the lithium silver gold fluoride Li₄AgAuF₁₀ (space group No. 38) was studied in PET-MAD-S 1.6 (machine-learned potential), where its ΔHf equals -2.14 eV per atom.